DFT results

r2SCAN+rVV10 gives W₅Si₃Te₃Se₇S₆ (Pm, No. 6) a mass density of 5.83 g/cc, a decomposition energy ΔEd (compound minus competing phases) of 75 meV per atom and an E_coh of 4.75 eV atom⁻¹.
r2SCAN+rVV10 gives LiIn3GaP3TeS (P2) a lattice contribution to the thermal conductivity along a at 300 K (Boltzmann transport, r2SCAN functional) of 11.88 W m⁻¹ K⁻¹, a κph(300 K) parallel to b from the Peierls–Boltzmann equation at the r²SCAN level of 11.36 W m⁻¹ K⁻¹, a phonon thermal conductivity along the c axis at 300 K from r2SCAN Boltzmann transport calculations of 4.76 W m⁻¹ K⁻¹, a phonon mean free path at which the normalized cumulative κL reaches 0.5 (BTE with r2SCAN, T = 300 K) of 150.4 nm, a lattice contribution to the thermal conductivity at 300 K (directional average, single isotope per element, r2SCAN + BTE) of 9.55 W m⁻¹ K⁻¹ and a r2SCAN BTE 4ph share of heat-carrying phonon scattering at T = 300 K of 13.8 %.
strained cells' levels (r2SCAN, without spin-orbit coupling) gives GeO2 (Pa-3) (temperature: 300, bands: hse06, carriers: electrons, doping: 19) an electron deformation potential of 13.5 eV.
r2SCAN meta-GGA gives RuAlB (Cmcm, No. 63) a formation energy per atom of -0.3 eV atom⁻¹.
r2SCAN+rVV10 predicts that the (10-14) facet of YBiTe₃ (R-3m, No. 166) has a surface energy σ of 0.6 J/m².
DFT (PBEsol) gives ScAlTeO₆ (P312, No. 149) (temperature: 300) a largest eigenvalue of the κl tensor at 300 K (Peierls–Boltzmann equation, DFT-PBEsol) of 13.41 W m⁻¹ K⁻¹, a κl,avg (300 K, isotopically pure, BTE, PBEsol) of 12.42 W m⁻¹ K⁻¹, a relative contribution of four-phonon processes to the scattering of heat-carrying modes at 300 K, from the Boltzmann transport equation with the PBEsol functional of 2.5 %, a phonon mean free path at 50% cumulative lattice thermal conductivity at 300 K (BTE, PBEsol) of 44.5 nm, an a-axis lattice thermal conductivity at 300 K (BTE, PBEsol) of 13.41 W m⁻¹ K⁻¹ and a κph,b (300 K, PBEsol BTE) of 13.41 W m⁻¹ K⁻¹.
Meep, on r2SCAN+U with the gap of HSE06 gives CuPdO3 (C2/m) an ER of the wire-grid polarizer (WGP) at 248 nm of 35.0 dB and a wire-grid transmittance T at λ = 248 nm of 44 %.
r2SCAN+rVV10 gives SrGeSF (R-3m, No. 166) a volume of 22 A^3/atom.
the Bethe-Salpeter equation for an X-ray absorption spectrum (on r2SCAN's bands) gives Ca₂(O₂)F₂ (P2₁/m, No. 11) a BSE-calculated cross-section σ at the first peak of the oxygen K-edge NEXAFS spectrum of 5.32 Mb.
r2SCAN+rVV10 gives Nb₂MoSb₂AsTe₄ (I-42m, No. 121) a net spin moment of 0.0 μB per atom.
HSE06 hybrid DFT predicts that BaGaON (Pbca, No. 61) has a computed direct gap Eg^dir of 3.47 eV.
r2SCAN meta-GGA gives TlMgBO₃ (P2₁3, No. 198) a computed bandgap of 4.0 eV.
HSE06 hybrid DFT predicts that Be₆SiO₈ (P-42m, No. 111) has a computed bandgap of 8.5 eV.
SCAN gives Ba₂LaGaSe₅ (Ima2, No. 46) a formation energy per atom of -1.9 eV atom⁻¹.
HSE06 hybrid DFT gives Ga₁₉Sb₁₅P₄ (R3, No. 146) a computed direct gap Eg^dir of 1.01 eV.
r2SCAN meta-GGA gives Cr₃Al₂Ge₄ (C2, No. 5) a volume of 14 A^3/atom.
r2SCAN meta-GGA predicts that Cs₂HgZn₂GeTe₆ (C2/c, No. 15) (temperature: 300) has a r2SCAN Boltzmann-transport lattice thermal conductivity κl along the best-conducting direction at 300 K of 0.38 W m⁻¹ K⁻¹, a lattice contribution to the thermal conductivity at 300 K (directional average, single isotope per element, r2SCAN + BTE) of 0.32 W m⁻¹ K⁻¹, a r2SCAN BTE 4ph share of heat-carrying phonon scattering at T = 300 K of 18.9 %, a phonon mean free path at which the normalized cumulative κL reaches 0.5 (BTE with r2SCAN, T = 300 K) of 20.0 nm, a lattice contribution to the thermal conductivity along a at 300 K (Boltzmann transport, r2SCAN functional) of 0.38 W m⁻¹ K⁻¹ and a κph(300 K) parallel to b from the Peierls–Boltzmann equation at the r²SCAN level of 0.36 W m⁻¹ K⁻¹.
r2SCAN meta-GGA gives CoFe2S3 (Pmmn) a maximum local magnetic moment of 3.00 Bohr magnetons, a saturation magnetisation μ_0M_s of 0.00 T and an energy advantage of parallel spin alignment over the best alternative arrangement of -282 meV per magnetic atom.
r2SCAN meta-GGA predicts that GaAl₂C (P6₃/mmc, No. 194) has a r.m.s. velocity on the Fermi surface of 10.48 10⁵ m/s, a plasma frequency along the a axis of 6.50 eV, a Drude plasma frequency for E ∥ b of 6.50 eV and a plasma frequency for light polarized along c of 3.29 eV.
r2SCAN+rVV10 gives the (100) facet of Cu₂Be₁₃Te₁₄ (Pm, No. 6) (remark: may be polar) a surface energy σ of 0.6 J/m².
phonons alone in r2SCAN, at 300 K gives Y₄N₃ (R-3m, No. 166) (spin-orbit: if heavy) an intrinsic (phonon-limited) resistivity ρe-ph at T = 300 K (r²SCAN plus SOC correction, if any) of 29.72 uOhm cm and an electron mean free path λ at 300 K (r2SCAN, with any SOC correction) of 10.9 nm.
Experimentally, TiC (Fm-3m) has a linear thermal expansion coefficient of 7.6 10⁻⁶/K (298 to 1123 K) and a linear thermal expansion coefficient of 7.4 10⁻⁶/K (fcc). a learned potential, quasi-harmonic to first order, on a structure that the potential relaxed and DFT didn't predicts that rock-salt TiC (Fm-3m, No. 225) has an average linear thermal expansion coefficient at 300 K (machine-learning potential) of 5.4 ppm/°C, a mean linear thermal expansion coefficient from 300 to 1000 K predicted by a machine-learning potential of 7.0 ppm/°C, an average Grüneisen parameter at 300 K from a machine-learning potential of 1.52, a MLIP-predicted isochoric thermal pressure coefficient at 300 K of 4.20 MPa/K, a MLIP-predicted coefficient of thermal expansion αa at 300 K of 5.4 ppm/°C and a MLIP-predicted axial thermal expansion coefficient αb at 300 K of 5.4 ppm/°C.
As measured, Zn2GeO4 (R-3) has a band gap of 4.9 eV (300 K). HSE06 hybrid DFT gives tetragonal inverse spinel Zn₂GeO₄ a computed bandgap of 3.7 eV.
r2SCAN+rVV10 predicts that Al₂GeSe (P-4m2, No. 115) (temperature: 300, grain: 20) has a phonon thermal conductivity along the c axis at 300 K from r2SCAN Boltzmann transport calculations of 23.09 W m⁻¹ K⁻¹.